Simulation summary

## fluorinated (-111) face of monoclinic-phase HfO2 carrying 18.3 fluorine atoms per square nanometer, surface F atom (bonded to Hf; 0.5 Å below the adsorbate-free surface's top heavy atom) beside intact adsorbed AsH3, coverage 0.76 per nm²
r²SCAN+rVV10 results
remark: the surface is metastable, as it has a lower form; a bond of the surface opens
r(F-Hf): 1.91 Å